DFT results

With r2SCAN, we obtain for hexagonal Mg6RuGa2 (space group #189) a spectral width of the hyperbolic regime of 0.00 eV and an average interband ε₂ between 800 and 2500 nm of 57.
Calculations on La8CuZn2 (space group C2/m) with r2SCAN yield a spectral width of the hyperbolic regime of 0.00 eV and an average interband ε₂ between 800 and 2500 nm of 56.
Calculations on SrScMgPt2 (space group I-4m2) with r2SCAN yield a spectral width of the hyperbolic regime of 0.00 eV and an average interband ε₂ between 800 and 2500 nm of 25.
With r2SCAN, we obtain for monoclinic La2PtAg (space group #11) a spectral width of the hyperbolic regime of 0.00 eV and an average interband ε₂ between 800 and 2500 nm of 29.
With r2SCAN, we obtain for V3Mo2Al (space group P4/mmm) a spectral width of the hyperbolic regime of 0.00 eV and an average interband ε₂ between 800 and 2500 nm of 55.
Calculations on Li4Hg4In3 (space group P2/m) with r2SCAN yield a spectral width of the hyperbolic regime of 0.00 eV and an average interband ε₂ between 800 and 2500 nm of 59.
With r2SCAN, we obtain for Mg6CuAu5 (space group Cmmm) a spectral width of the hyperbolic regime of 0.00 eV and an average interband ε₂ between 800 and 2500 nm of 27.
With r2SCAN, we obtain for tetragonal YNiRuGa2 (space group #119) a spectral width of the hyperbolic regime of 0.00 eV and an average interband ε₂ between 800 and 2500 nm of 30.